Computed values

formula & space group & system & theory & remark & result \\
\hline
monoclinic ZrO$_2$ & - & Cu replacing Zr, total magnetization (μB): 1 for q = 0, 0 for q = -1 & r²SCAN & the spin is unsure; such values missed their lab check & effective phonon energy ħΩ in charge state 0, along the 0/-1 configuration coordinate 32 meV; relaxation energy in charge state -1, from the equilibrium geometry of charge state 0 1.26 eV; S$_{HR}$ in charge state -1, from the geometry of charge state 0 31; effective phonon energy ħΩ in charge state -1, along the 0/-1 configuration coordinate 36 meV; PL band width W(0 K) for electron capture by the 0 state 0.57 eV \\
amorphous In-Ga-Zn oxide (In:Ga:Zn = 3:2:1) & - & Ga atom (bonded to 5 O at 1.82 to 2.05 Å), defect-free, quenched sample 7 & LAK on r2SCAN geometries & such values missed their lab check; a learned potential made the glass & ⁷¹Ga C_Q 10.9 MHz \\
(0001) face of hexagonal-phase La$_2$O$_3$ after hydroxylation, with OH at an areal density of 10.0 nm⁻² & - & C atom (bonded to H and 2 C; one of 5 alike) of intact adsorbed aniline, θ = 0.83 nm⁻² & r2SCAN ΔSCF on r2SCAN+rVV10 geometries & not checked against measurements; one of several forms of this termination; the surface is metastable, as it has a lower form; a bond of the surface opens; a little less sure, as it converged slowly & C 1s BE shift vs. C bound to H and 2 C in aniline vapor, averaged over 5 such atoms -0.98 eV; final-state (screening) part of the C 1s shift (relative to C bonded to H and 2 C in gaseous aniline, a mean over 5 such atoms) -1.14 eV \\
amorphous Ta$_2$O$_5$ with 4.7 OH groups per square nanometer & - & reaction O-Hf(NMe2)3* + H2O → O-Hf(NMe2)2(OH)* + HNMe2 (co-reactant's ligand exchange; following O-H* + Hf(NMe2)4 → O-Hf(NMe2)3* + HNMe2; the grafted Hf is bonded to one O and one OH of the surface), 1.27 nm² supercell & HSE06-D3(BJ)//r2SCAN+rVV10 & r2SCAN+rVV10 missed its lab check on barriers; a barrierless path may exist; a lower path may exist; one patch of a glass that a learned potential made; other bonds change too; the starting surface has a lower form & E$_a$,rev (from adsorbed products) 1.01 eV; overall activation energy, largest rise from any state to a later one, with desorption included 0.45 eV \\
the gas-phase ligand exchange VOCl3 + AlI3 → VOCl2I + AlClI2 & - & - & ωB97X-D3(BJ) & - & length of the first reactant's vanadium–chlorine bond undergoing reaction 2.12 Å; MBO of the reacting V–Cl bond in reactant 1 1.12; q(V) (Hirshfeld, reactant 1) 0.45 e; d(Al–I) of the reacting bond in the second reactant 2.43 Å; Al-I Mayer BO (reacting bond, reactant 2) 1.29; net atomic charge of Al in the second reactant from Hirshfeld analysis 0.35 e \\
amorphous oxide with a metal composition of In:Ga:Zn = 1:1:2 & - & In atom (neighbours O at 2.08, 2.08, 2.21, 2.24, 2.32 and 2.45 Å; nearest metal Zn at 2.96 Å; 7.18 Å from the defect) at an O vacancy holding one H (charge 0; as H on metal; the missing O was bonded to 2 Ga and 1 Zn; nearest metals Ga at 1.5 Å, Zn at 2.0 Å, In at 3.0 Å, Zn at 3.2 Å and Zn at 3.3 Å) & r²SCAN & not checked against measurements; a learned potential made the glass; this method's Ga and In couplings were 30 to 70% too small in two measured radicals; the isotropic part lacks core polarization; this form is never the stable one in HSE06 & ¹¹⁵In isotropic hyperfine coupling constant 66.0 MHz; smallest-magnitude principal value of the ¹¹⁵In hyperfine tensor 64.0 MHz; intermediate-magnitude principal value of the ¹¹⁵In hyperfine tensor 64.2 MHz; ¹¹⁵In hyperfine interaction along the principal axis of strongest coupling 69.9 MHz \\
beta-Ga2O3 & C2/m & Ca on Ga's site next to a vacancy of Ga, charge -1, spin 1/2, on the Ga site with 4 O at a mean 1.84 Å and the Ga site with 6 O at a mean 2.00 Å, about C1 symmetry, nucleus: O with 1 O at 1.30 Å, 1 Ga at 2.18 Å and 1 Ca at 2.37 Å, with the most spin & r2SCAN on HSE06 geometries & the sign means little, as η is near 1 & e²qQ/h for ¹⁷O 14.8 MHz \\
wet-chemical step in which aqueous OH⁻ breaks the Si-Br bond on post-halogen-etch silicon (modeled as the cluster Si(SiH$_3$)$_3$-Br) & - & explicit solvation by 4 further H2O, 1 mol dm⁻³ etchant, associative mechanism as an alternative to the lowest route found & LC-ωPBE-D3(BJ)/SMD//B3LYP-D4 & this method missed its lab check; rough, as a constrained structure stands in for a saddle & ΔG‡(25 °C, largest rise from reactants or any earlier minimum) 34.3 kJ mol⁻¹ \\
Ge & - & pair made of interstitial O and a substitutional N impurity, at the measured lattice, charge 0, C1 symmetry, local vibrational mode: the 3rd highest of 4 & HSE06 & the cell may be too small & harmonic vibrational frequency (64-site supercell, single k-point) 559 1/cm \\
amorphous oxide with a metal composition of In:Ga:Zn = 1:1:4 & - & Ga atom (neighbours O at 1.89, 1.90, 1.94, 1.98 and 2.08 Å; nearest metal Zn at 3.20 Å; 2.57 Å from the defect) at interstitial H (charge +1; as a hydroxyl; nearest metals Zn at 2.3 Å, Ga at 2.4 Å, Zn at 2.5 Å, Ga at 2.6 Å and Zn at 3.1 Å) & HSE06 on r2SCAN geometries & such values missed their lab check; a learned potential made the glass; includes a lasting rearrangement of the glass; the sign means little, as η is near 1 & ⁷¹Ga C_Q -8.0 MHz; η (EFG) 0.90 \\
oxidation of the germanium model compound Ge(OH)F$_2$–GeH$_3$ at its Ge–Ge bond with AcOOH in water & - & stepwise oxidative pathway, 1 M etchant, 3 added explicit waters & ωB97M-V/SMD//B3LYP-D4 & this method missed its lab check; B3LYP-D4 and ωB97M-V disagree, so the saddle may be misplaced; ωB97M-V's barriers for Ge and SiGe are far above those from measured etch rates & ΔG‡(25 °C, largest rise from reactants or any earlier minimum) 94.5 kJ mol⁻¹; base-10 logarithm of the per-bond Eyring rate in s⁻¹ at 25 °C and an etchant concentration of 1 mol L⁻¹ -3.8; common logarithm of the per-bond second-order rate constant k$_2$ in L mol⁻¹ s⁻¹ (Eyring theory, 25 °C, infinite dilution) -3.8 \\
solid Sc(thd)3 & - & molecular solid, space group C2/c, 4 f.u. per primitive cell, ordered approximation to the disordered crystal & r2SCAN-D4//rev-vdW-DF2 & the same calculation in rev-vdW-DF2 missed its lab check on differences between like compounds & sublimation energy at 0 K without ZPE 139.1 kJ mol⁻¹; molar sublimation enthalpy Δ_subH_m(298 K) 136.6 kJ mol⁻¹; D4 dispersion contribution to the static sublimation energy 103.3 kJ mol⁻¹ \\
amorphous InGaZnO$_4$ (quenching rate = 3 K/ps) with one O atom replaced by F & - & Q = +1, fluoride ion, CN = 3, r(Ga–F) = 1.99 Å, r(Zn–F) = 2.11/2.37 Å & r²SCAN & a learned potential made the glass & harmonic frequency of the defect's highest localized mode with the host clamped 384 1/cm; QTAIM charge of that F atom -0.81 e \\
gaseous Y(hmds)(C10H9)2 (C10H9 has SMILES Cc1cc2cccc[c-]2c1) & - & from a hypothetical P21/c polymorph, 4 formula units per primitive cell, isotypic with the Gd analogue & rev-vdW-DF2 & - & dipole moment 1.13 D; average Y–N bond length 2.217 Å; average Y–C bond length 2.679 Å \\
cleavage of the Si–N bond in the silicon nitride model cluster Si(NH$_2$)$_2$(OH)-N(SiH$_3$)$_2$ by aqueous OH⁻ in the presence of N(CH$_3$)$_4$⁺ & - & with 3 extra water molecules treated explicitly, 1 mol L⁻¹ preassembled etchant, via an associative pathway & B3LYP-D4/C-PCM & this method missed its lab check; ωB97M-V's Si-N barriers are far below those from measured etch rates & Gibbs free energy increase at 25 °C between the two points that define the ωB97M-V barrier 83.1 kJ mol⁻¹ \\
BaTiO$_3$ (perovskite, 8 f.u. cell, 1 La in place of Ba, 1 Sc in place of Ti) & - & one special quasirandom structure relaxed to zero stress, space group R3m, pseudocubic a ≤ b ≤ c & LDA & not checked against measurements & unit cell parameter a 3.954 Å; cell parameter along the b axis 3.954 Å; cell parameter along the c axis 3.954 Å; formula unit volume V$_{fu}$ 61.82 Å3; ⟨B–X–B⟩ angle (B = octahedral cation, X = bridging anion) 173.6 degrees; maximum lattice angle deviation from 90° 0.1 degrees \\